{"compound": "low-density non-crystalline InGaZnO4 (mass density 4.75 g/cm³)", "system": "O atom (bonded to 2 In and 1 Ga; 2.69 Å from the defect) at an O vacancy holding one H (charge -1; as H on metal; the missing O was bonded to 2 In and 1 Ga; nearest metals Ga at 1.6 Å, In at 2.3 Å, Ga at 3.3 Å, In at 3.6 Å and In at 3.7 Å)", "method": "LAK on r²SCAN geometries", "remark": "such values missed their lab check; a learned potential made the glass; metals trap two of the electrons, and in HSE06 such forms are almost never as stable as charge +1", "¹⁷O quadrupole coupling C_Q (eQV_zz/h) [MHz]": 5.13}